La3Ru2 in R-3c, No. 167, neutral Ar interstitial (Ar_i), 30-atom supercell, La-rich conditions; MS1 (remark: doubtful: it includes the strain energy of another functional's geometry); formation energy: 2.4 eV
MgRh4ZnGa2 in P4/mmm, neutral Ga vacancy (site 2 of 2), 32-atom cell, from the pure elements; r2SCAN+SOC; formation energy: 4.4 eV
TiNb2Cu in P4mm, neutral Ti-on-Nb antisite (next to 4 Cu, 8 Nb and 2 Ti), 32-atom cell, from the pure elements; DFT-r2SCAN; formation energy: -0.2 eV
MnC6N6H8O2 in C2/m, No. 12, neutral H monovacancy (V_H) (site 2 of 3), relative to the pure elements, supercell of 46 atoms; DFT-HSE06 (remark: doubtful: it includes the strain energy of another functional's geometry); formation energy: 1.8 eV
SrNb6Sn6 in P6/mmm, neutral Sn vacancy (site 1 of 3), 26-atom cell, from the pure elements; DFT-r2SCAN; formation energy: 3.8 eV
SnSi3C2Ge2 in C2, neutral Si vacancy (site 2 of 2), 32-atom cell, from the pure elements; mBEEF (remark: doubtful: it includes the strain energy of another functional's geometry); formation energy: 3.2 eV
CrPd14Ga in P4/mmm, No. 123, neutral Cr on the Pd site (Cr_Pd) (site 2 of 5), relative to the pure elements, supercell of 32 atoms; r2SCAN+rVV10; formation energy: -0.4 eV
KAgZrF6 in P312, No. 149, neutral He interstitial (He_i), relative to the pure elements, supercell of 27 atoms; LAK (remark: doubtful: it includes the strain energy of another functional's geometry); formation energy: 0.0 eV
Ca4PdAu2Ag in R-3m, neutral Pd vacancy, 32-atom cell, from the pure elements; DFT-PBEsol; formation energy: 1.1 eV
NbVAl2 in P4/mmm, No. 123, neutral vanadium monovacancy (v_V), relative to the pure elements, supercell of 32 atoms; DFT-PBEsol; formation energy: 1.3 eV
Ti3Mo2Al in P4/mmm, No. 123, neutral N interstitial (N_i), relative to the pure elements, supercell of 24 atoms; DFT-r2SCAN; formation energy: -2.1 eV
CdSnGeO5 in C2/c, No. 15, neutral O monovacancy (V_O) (site 1 of 3), relative to the pure elements, supercell of 32 atoms; PBEsol+D3(BJ) (remark: doubtful: it includes the strain energy of another functional's geometry); formation energy: 3.4 eV
V15Rh in Pm-3m, neutral C interstitial, 32-atom cell, V-rich; DFT-HSE06 (remark: doubtful: it includes the strain energy of another functional's geometry); formation energy: -1.5 eV
TiV3In2C2 in P3m1, No. 156, neutral In on the Ti site (In_Ti), relative to the pure elements, supercell of 32 atoms; DFT-HSE06 (remark: doubtful: it includes the strain energy of another functional's geometry); formation energy: 4.0 eV
Sr5Bi3O in Fmmm, No. 69, neutral Sr on the Bi site (Sr_Bi) (site 1 of 3), relative to the pure elements, supercell of 36 atoms; DFT-HSE06 (remark: doubtful: it includes the strain energy of another functional's geometry); formation energy: 3.9 eV
BaAu2SiSe4 in I222, No. 23, neutral Si on the Au site (Si_Au), relative to the pure elements, supercell of 32 atoms; rev-vdW-DF2 (remark: doubtful: it includes the strain energy of another functional's geometry); formation energy: 1.7 eV